## Sc2SeP [P63/mmc]
PBEsol results
resistivity ρ at 300 K: 20 uOhm cm

## NaLaRuH6 [F-43m]
PBEsol results
static dielectric constant ε0: 12

## ZrMoS4 [Pmmn], +3.6% [100] uniaxial strain, lateral dimensions fixed
OFR2 results
computed electronic band gap: 0.0 eV

## Ga3Te2 [C2/m]
LDA results
atomic volume: 24 Å³/atom